{"compound": "amorphous Ga-Zn oxide (Ga:Zn = 1:1)", "system": "O atom (bonded to 4 Zn at 1.92 to 2.04 Å), defect-free, quenched sample 2", "method": "LAK on r²SCAN geometries", "remark": "such values missed their lab check; a learned potential made the glass", "electric quadrupole coupling constant C_Q of the O-17 nucleus [MHz]": 2.90}
{"compound": "low-density non-crystalline InGaZnO4 (mass density 5.24 g/cm³)", "system": "O atom (bonded to 1 Ga and 2 Zn; to 1 In, 1 Ga and 1 Zn without the defect; 1.63 Å from the defect) at an O vacancy (charge +2; the missing O was bonded to 1 In, 2 Ga and 1 Zn; nearest metals Ga at 1.9 Å, Ga at 2.0 Å, Zn at 2.1 Å, In at 2.5 Å and Zn at 3.7 Å)", "method": "HSE06 on r²SCAN geometries", "remark": "such values missed their lab check; a learned potential made the glass; includes a lasting rearrangement of the glass", "electric quadrupole coupling constant C_Q of the O-17 nucleus [MHz]": 5.74}
{"compound": "amorphous indium gallium zinc oxide with an atomic ratio of In:Ga:Zn = 5:1:3", "system": "O atom (bonded to 1 In, 1 Ga and 1 Zn at 1.81 to 2.17 Å), defect-free quenched configuration #1", "method": "r²SCAN with semicore states", "remark": "such values missed their lab check; a learned potential made the glass", "electric quadrupole coupling constant C_Q of the O-17 nucleus [MHz]": 4.12}
{"compound": "amorphous indium gallium zinc oxide with an atomic ratio of In:Ga:Zn = 1:2:1", "system": "O atom (bonded to 1 In, 2 Ga and 1 Zn at 1.91 to 2.24 Å), defect-free quenched configuration #3", "method": "LAK on r²SCAN geometries", "remark": "such values missed their lab check; a learned potential made the glass", "electric quadrupole coupling constant C_Q of the O-17 nucleus [MHz]": -2.84}
{"compound": "amorphous In-Zn oxide (In:Zn = 1:3)", "system": "O atom (bonded to 1 In and 3 Zn; 3.15 Å from the defect) at interstitial H (charge +1; as a hydroxyl; nearest metals Zn at 2.4 Å, Zn at 2.5 Å, Zn at 2.5 Å, Zn at 2.5 Å and In at 2.6 Å)", "method": "HSE06 on r²SCAN geometries", "remark": "such values missed their lab check; a learned potential made the glass", "electric quadrupole coupling constant C_Q of the O-17 nucleus [MHz]": -1.65}
{"compound": "amorphous indium gallium zinc oxide with an atomic ratio of In:Ga:Zn = 2:1:1", "system": "O atom (bonded to 3 In; 3.14 Å from the defect) at an O vacancy holding one H (charge -1; as H on metal; the missing O was bonded to 3 In and 1 Zn; nearest metals Ga at 1.6 Å, In at 1.7 Å, In at 2.4 Å, Zn at 3.0 Å and In at 3.6 Å)", "method": "LAK on r²SCAN geometries", "remark": "such values missed their lab check; a learned potential made the glass; metals trap two of the electrons, and in HSE06 such forms are almost never as stable as charge +1", "electric quadrupole coupling constant C_Q of the O-17 nucleus [MHz]": 3.60}
{"compound": "amorphous In-Ga-Zn oxide (In:Ga:Zn = 2:1:2)", "system": "O atom (bonded to 1 Ga and 2 Zn; 3.55 Å from the defect) at an O vacancy (charge 0; the missing O was bonded to 1 In and 2 Ga; nearest metals Ga at 1.2 Å, In at 1.9 Å, Ga at 2.1 Å, Ga at 3.3 Å and Zn at 3.4 Å)", "method": "LAK on r²SCAN geometries", "remark": "such values missed their lab check; a learned potential made the glass; it may ionize in a larger cell", "electric quadrupole coupling constant C_Q of the O-17 nucleus [MHz]": 4.92}
{"compound": "indium zinc oxide (amorphous, 1 In per 5 Zn)", "system": "O atom (bonded to 4 Zn at 1.94 to 2.01 Å), defect-free quenched configuration #1", "method": "HSE06 on r²SCAN geometries", "remark": "such values missed their lab check; a learned potential made the glass", "electric quadrupole coupling constant C_Q of the O-17 nucleus [MHz]": -1.78}
{"compound": "amorphous In-Ga-Zn oxide (In:Ga:Zn = 1:1:4)", "system": "O atom (bonded to 1 In and 3 Zn; 3.33 Å from the defect) at an O vacancy holding one H (charge +1; as H on metal; the missing O was bonded to 4 Zn; nearest metals Zn at 1.9 Å, Zn at 2.1 Å, Zn at 2.4 Å, Zn at 2.8 Å and Zn at 2.9 Å)", "method": "LAK on r²SCAN geometries", "remark": "such values missed their lab check; a learned potential made the glass", "electric quadrupole coupling constant C_Q of the O-17 nucleus [MHz]": -3.03}
{"compound": "amorphous indium gallium zinc oxide with an atomic ratio of In:Ga:Zn = 3:1:2", "system": "O atom (bonded to 2 In and 2 Zn; 3.15 Å from the defect) at interstitial H (charge +1; as a hydroxyl; nearest metals Zn at 2.4 Å, In at 2.7 Å, In at 2.7 Å, In at 2.7 Å and Ga at 3.4 Å)", "method": "HSE06 on r²SCAN geometries", "remark": "such values missed their lab check; a learned potential made the glass", "electric quadrupole coupling constant C_Q of the O-17 nucleus [MHz]": -1.52}
{"compound": "amorphous In-Zn oxide (In:Zn = 1:1)", "system": "O atom (bonded to 3 In and 1 Zn at 2.03 to 2.23 Å), defect-free, quenched sample 1", "method": "r²SCAN", "remark": "such values missed their lab check; a learned potential made the glass", "electric quadrupole coupling constant C_Q of the O-17 nucleus [MHz]": 3.19, "quadrupolar asymmetry": 0.48}
{"compound": "amorphous indium gallium zinc oxide with an atomic ratio of In:Ga:Zn = 4:1:1", "system": "O atom (bonded to 3 In and 1 Ga; 3.53 Å from the defect) at an O vacancy (charge +2; the missing O was bonded to 3 In and 1 Ga; nearest metals Ga at 1.6 Å, In at 2.1 Å, In at 2.5 Å, In at 2.8 Å and In at 3.3 Å)", "method": "LAK on r²SCAN geometries", "remark": "such values missed their lab check; a learned potential made the glass; the sign means little, as η is near 1", "electric quadrupole coupling constant C_Q of the O-17 nucleus [MHz]": -1.39}
{"compound": "In2O3 in the amorphous phase", "system": "O atom (bonded to 3 In; to 4 In without the defect; 2.58 Å from the defect) at an O vacancy holding one H (charge +1; as H on metal; the missing O was bonded to 4 In; nearest metals In at 1.8 Å, In at 2.6 Å, In at 2.6 Å, In at 3.6 Å and In at 3.6 Å)", "method": "r²SCAN", "remark": "such values missed their lab check; a learned potential made the glass; includes a lasting rearrangement of the glass; the sign means little, as η is near 1", "electric quadrupole coupling constant C_Q of the O-17 nucleus [MHz]": -3.69, "quadrupolar asymmetry": 0.95}
{"compound": "indium gallium oxide (amorphous, 1 In per 1 Ga)", "system": "O atom (bonded to 2 In and 1 Ga; to 3 In and 1 Ga without the defect; 3.80 Å from the defect) at interstitial H (charge -1; as a hydroxyl; nearest metals Ga at 2.5 Å, Ga at 2.5 Å, Ga at 2.5 Å, In at 2.5 Å and Ga at 3.1 Å)", "method": "LAK on r²SCAN geometries", "remark": "such values missed their lab check; a learned potential made the glass; metals trap two of the electrons, and in HSE06 such forms are almost never as stable as charge +1; includes a lasting rearrangement of the glass", "electric quadrupole coupling constant C_Q of the O-17 nucleus [MHz]": 3.42}
{"compound": "amorphous indium gallium zinc oxide with an atomic ratio of In:Ga:Zn = 1:3:2", "system": "O atom (bonded to 1 Ga and 3 Zn; 3.37 Å from the defect) at interstitial H (charge -1; as a hydroxyl; nearest metals Ga at 2.4 Å, Zn at 2.6 Å, In at 2.9 Å, Zn at 3.0 Å and Zn at 3.0 Å)", "method": "LAK on r²SCAN geometries", "remark": "such values missed their lab check; a learned potential made the glass; metals trap two of the electrons, and in HSE06 such forms are almost never as stable as charge +1; includes a lasting rearrangement of the glass; the sign means little, as η is near 1", "electric quadrupole coupling constant C_Q of the O-17 nucleus [MHz]": -3.44}
{"compound": "amorphous indium gallium zinc oxide with an atomic ratio of In:Ga:Zn = 2:1:3", "system": "O atom (bonded to 2 In and 2 Zn; 3.90 Å from the defect) at interstitial H (charge -1; as H on metal; nearest metals In at 1.8 Å, In at 2.5 Å, In at 2.9 Å, In at 3.2 Å and Zn at 3.3 Å)", "method": "r²SCAN", "remark": "such values missed their lab check; a learned potential made the glass; usually not the lowest form at this charge; the sign means little, as η is near 1", "electric quadrupole coupling constant C_Q of the O-17 nucleus [MHz]": 2.63, "quadrupolar asymmetry": 0.95}